When In2Na2O3Se (No. 44) (using the Na2Bi2O3Se cell parameters) is calculated with PBE+D3(BJ) (remark: doubtful: the gap is so narrow that the bands may be crossed or inverted), the computed direct gap Eg,dir is 0.122 eV.